First-principles data

Within optB88-vdW//rev-vdW-DF2, the surface reaction CH₃CH₂C_ads → CH₃CHC_ads + H_ads on single-crystal Ru(10-15) (remark: not checked against measurements) is found to have a reaction energy (each species adsorbed separately) of -0.35 eV.